Simulation summary

[HSE] Cd2LaNi [Cmcm]: calculated band gap Eg = 0.0 eV
[GLLB-SC] K3Ag2AuAs2 [C2/m], -1.2% biaxial strain in the (001) plane: calculated band gap Eg = 2.1 eV
[GGA-PBEsol] Fe5Ge [P-3m1]: calculated band gap Eg = 0.0 eV
[r²SCAN] Rh2CuAl [P2/m], fixed Ni2CuAl cell: calculated band gap Eg = 0.0 eV
[M05] CdO [F-43m]: calculated band gap Eg = 2.2 eV [lab value: CdO (Fm-3m): optical gap 2.3 eV (undoped)]
[rMS-RPBEl] Ga4NP2As [P3m1], P3m1-type order, 10% pairs of dissimilar atoms: calculated band gap Eg = 0.0 eV
[r²SCAN] H2TaNbO6 [R3]: calculated band gap Eg = 2.8 eV
[DFT-LDA] MnFeGe [Pmmn], under an applied pressure of 8 GPa: calculated band gap Eg = 0.0 eV